## La2PN in P4/mmm, No. 123
DFT-PBE results
mixing enthalpy with respect to Fm-3m LaN and Fm-3m LaP: 268.7 meV atom⁻¹